DFT results

[r2SCAN + defect scattering theory] orthorhombic Si1 Ti1 (Pnma) (remark: not checked against measurements; this defect holds the excess only below a site fraction of about 2e-10 at 400 °C; only the initial slope, as a whole at.% may add far less): off-stoichiometry residual resistivity coefficient per at.% Ti excess, for Ti-rich material with V_Si vacancies at low defect concentration = 276 micro-ohm cm
[LAK on r2SCAN geometries] amorphous indium gallium zinc oxide with an atomic ratio of In:Ga:Zn = 1:1:4, Zn atom (bonded to 4 O; 3.76 Å from the defect) at an O vacancy holding one H (charge +1; as H on metal; the missing O was bonded to 1 Ga and 3 Zn; nearest metals Ga at 1.7 Å, Zn at 1.9 Å, Zn at 2.5 Å, Zn at 2.6 Å and Zn at 3.2 Å) (remark: such values missed their lab check; a learned potential made the glass; includes a lasting rearrangement of the glass): C_Q (e²qQ/h) of ⁶⁷Zn = 26.8 MHz
[optB88-vdW//r2SCAN+rVV10] H-passivated 4H-SiC(0001) with one H atom per top-layer Si, reaction Si-H* + Hf(NMe2)4 → Si-Hf(NMe2)3* + HNMe2 (Hf(NMe2)4 = tetrakis(dimethylamido)hafnium), 0.98 nm² cell (remark: r2SCAN+rVV10 missed its lab check on barriers; from a constrained structure, not a true saddle; on the hexagonally stacked one of this polytype's two terraces): activation energy E_a referenced to the adsorbed state = 0.95 eV, ΔE_TS (vs. separated reactants) = 0.12 eV
[DFT-PBEsol] Al3Sc (Pm-3m), S on Al's site (remark: not checked against measurements): relative formation energy of S (most stable site = 0) under extreme Al-rich conditions, at which a native defect forms at no energy cost = 0.52 eV, relative formation energy of S (most stable site = 0) under extreme Sc-rich conditions, at which a native defect forms at no energy cost = 0.00 eV, formation energy above that of the most favorable S site, for chemical potentials at the middle of their allowed range = 0.00 eV
[HISS] 2H-AlN, substitutional germanium impurity at the nitrogen site (Ge_{N}), net spin 1 μB at charge 0 and 0 μB at charge -1 (remark: this method missed its lab check): E(0/-) - E_VBM = 3.41 eV, E_CBM - E(0/-) = 3.20 eV
[r2SCAN+rVV10 on r2SCAN geometries] one La atom dissolved in the fluorosilicate dielectric (SiOF) with 7% F, mean over cells' lowest sites (remark: not checked against measurements; the glass is a bond-switching model): E(3+/+) - E_VBM = 2.35 eV, E(+/0) - E_VBM = 5.11 eV
[DFT-PBEsol] c-Si, tellurium on a lattice site (Te_{Si}), charge +1, 1 unpaired electron (remark: from a small supercell, whose images affect the defect strongly; sensitive to a small gap between the defect's levels): smallest eigenvalue of the on-site force-constant matrix of Te = 8.1 eV/Å², on-site force constant of Te along the intermediate principal axis = 8.1 eV/Å², largest eigenvalue of the on-site force-constant matrix of Te = 8.8 eV/Å²
[rev-vdW-DF2//r2SCAN+rVV10] hydroxylated (-111) surface of monoclinic ZrO2, with 4.5 bridging OH groups per nm², reaction O-H* + Hf(NMe2)4 → O-Hf(NMe2)3* + HNMe2 (Hf(NMe2)4 = tetrakis(dimethylamido)hafnium) at a full inhibitor layer of aniline (bound by aniline + OH* → C6H6N* + H2O; 2.3 per nm²), 1.33 nm² cell (remark: not checked against measurements): reaction energy from the separated reactants to the adsorbed products = -1.19 eV, energy of the separated products relative to the separated reactants = -0.84 eV
[HSE06 on r2SCAN geometries] amorphous indium gallium zinc oxide with an atomic ratio of In:Ga:Zn = 3:2:1, Ga atom (bonded to 5 O; 3.49 Å from the defect) at an O vacancy (charge +2; the missing O was bonded to 2 In and 2 Ga; nearest metals In at 2.2 Å, Ga at 2.2 Å, Ga at 2.3 Å, In at 2.4 Å and In at 3.0 Å) (remark: such values missed their lab check; a learned potential made the glass; includes a lasting rearrangement of the glass): nuclear quadrupole coupling constant C_Q of ⁷¹Ga = 32.7 MHz
[DD-PBE0 on HSE06 geometries] HfZrO4 (Pc), Al on Hf's site next to a vacancy of O, polar orthorhombic phase, Hf and Zr in alternate (001) planes, charge +2, spin 1/2, on the O site with 2 Hf and 2 Zr at a mean 2.19 Å, about C1 symmetry, nucleus: O with 1 Al at 1.96 Å, 1 Hf at 2.05 Å and 1 Zr at 2.19 Å, 2.39 Å from the atom with the most spin: a_iso(¹⁷O) = -35.3 MHz, A_dip(¹⁷O) (A∥ = A_iso + 2A_dip) = -31.1 MHz, ¹⁷O quadrupole coupling constant = -2.22 MHz, N↑ − N↓ in the atom's Voronoi cell = 0.187 electrons
[transition-state theory on RPBE-D3(0) on r2SCAN+rVV10 geometries] free-standing h-BN monolayer with one N vacancy and one Se atom on its surface, the relaxed defect's two sides differ, and one is called the upper (remark: not checked against measurements; only between two bound sites, not for getting free; leaving the opening costs more; rough, by a factor of ten or more; no tunnelling): log10 of the rate of crossing the barrier through the sheet in s⁻¹ (from where it lands from above, 25 °C) = -48.4, log10 of the rate of crossing the barrier through the sheet in s⁻¹ (from where it lands from above, 400 °C) = -14.6
[r2SCAN+rVV10//rev-vdW-DF2] Mo(NH3)F5(ad) → Mo(NH3)F4(ad) + F(ad) on β-Mo2N(001) (Mo/N-terminated) (remark: the same calculation in rev-vdW-DF2 missed its lab check; may include the slab's own magnetism; the top lies below the separated reactants or products): E_TS − E_IS, with the adsorbed reactant as initial state = -0.06 eV
[r2SCAN+rVV10] monoclinic HfO2(001) hydroxylated to 7.6 bridged OH groups/nm², N atom (in C8H25HfN4; bonded to 2 C and Hf, and to Hf of the surface) of reacted Hf(NMe2)4 (turned into C8H25HfN4 (with H from the slab, on Hf and O)), coverage 0.95 per nm² (remark: other products may be lower): interatomic distance between bonded N and C atoms = 1.47 angstrom, interatomic distance between bonded N and Hf atoms = 2.20 angstrom, N(adsorbate)-Hf(surface) bond distance = 2.40 angstrom, vertical position with respect to the top non-H surface atom prior to adsorption = 1.2 angstrom
[TASK on r2SCAN geometries] C-doped InP (F-43m, 6.25% of P sites substituted, 1.2×10²¹ cm⁻³), periodic array of neutral dopants, at the undoped r2SCAN+rVV10 lattice, no spin-orbit coupling (remark: not checked against measurements): valence band maximum minus Fermi energy for the pristine crystal with an equal number of holes in the rigid-band picture = 0.286 eV, density of states at the Fermi energy for a rigid-band model of the pristine host with equal hole density = 6.8e+21 per eV per cm³
[ωB97M-V/SMD//B3LYP-D4] the aqueous oxidation of the Si-C bond of Si(OH)3-CH2SiH3 (a cluster model of SiC or SiCO) by H2O2, 3 further explicit waters, etchant at 1 mol/L, multistep oxidation (remark: this method missed its lab check): electronic energy of the reactant complex relative to the isolated reactants = -43.2 kJ/mol, electronic energy ΔE of transition state 1 (2 hydrogen transfers and Si–O bond formation) referenced to the free reactants = 37.6 kJ/mol, electronic energy of the adduct intermediate relative to the separated reactants = 28.1 kJ/mol, electronic energy of the second transition state relative to the separated reactants (C-O forms, Si-C breaks, O-O breaks and H transfer) = 106.9 kJ/mol, ΔE_el(separated reactants → product complex) = -356.9 kJ/mol
[ωB97M-V//ωB97X-D3(BJ)] gas-phase ion-pair formation e⁻ + TaMeCl2 → TaCl2⁺ + CH3⁻ + e⁻ (remark: not checked against measurements; a ground state's spin is unsure): thermochemical reaction threshold ΔE(0 K) = 10.78 eV